{"compound": "Q³ α-cristobalite SiO2(101) surface (4.9 SiOH nm⁻²)", "system": "band of the symmetric N-C stretch of CH3 bonded to N (2 modes per cell) at the reacting site after the step O-SiMe3* + ZrCp(NMe2)3 → O-Zr(C5H5)(NMe2)2* + SiMe3(NMe2) (earlier: SiMe3(NMe2) binds at O-H and loses NMe2 as HNMe2), 1.6 nm² surface cell", "method": "rev-vdW-DF2", "remark": "the product may have lower forms", "mean bond distance of the stretching bonds [Å]": 1.461}